DFT results

We ran r2SCAN+rVV10 on a polar o-phase (Pca21) Hf<sub>0.5</sub>Zr<sub>0.5</sub>O<sub>2</sub> (001) film with 6 layers of metal ions and vacuum on both sides (polar axis c, Hf and Zr in alternate planes, 1×2 cell, with 2 × (OH⁻ added on the positive face and H⁺ added on the negative face), doped with 2 Ga for Hf and 1 O vacancy per 53 Å² cell, dopants in the middle layers) (remark: not checked against measurements; the doped film is only metastable; includes a lasting rearrangement of the host; includes a rearrangement of a face; sensitive to the arrangement of H; its sign can depend on which middle layer the dopants took) and found that its doping-induced change in the vacuum level difference (positive polar surface minus negative polar surface) is -1.11 eV.

We ran PBEsol on r2SCAN+rVV10 geometries on a free-standing (001) film of 6 cation layers cut from monoclinic (P21/c) Hf0.5Zr0.5O2 (Hf and Zr in alternate planes, 2×1 cell, bare, doped with 1 Ca for Hf and 1 O vacancy per 53 Å² cell, dopants in the middle layers) (remark: not checked against measurements; its sign can depend on which middle layer the dopants took) and found that its Δ(ΔE<sub>vac</sub>) on doping (higher minus lower vacuum-level face of the undoped film) is 0.32 eV.